Simulation summary

tungsten diselenide (WSe2) (space group #186); r2SCAN+rVV10; distance to the next valence band: 0.00 eV